Simulation summary

Within LAK on r2SCAN geometries, an O atom (bonded to 1 In, 1 Ga and 1 Zn; 2.80 Å from the defect) at an O vacancy holding one H (charge -1; as H on metal; the missing O was bonded to 1 In, 1 Ga and 1 Zn; nearest metals Ga at 1.4 Å, In at 1.7 Å, Zn at 2.2 Å, Zn at 3.3 Å and In at 3.5 Å) in amorphous InGaZnO₄ (remark: such values missed their lab check; a learned potential made the glass; metals trap two of the electrons, and in HSE06 such forms are almost never as stable as charge +1) is found to have a ¹⁷O quadrupolar coupling constant C_Q of 4.46 MHz.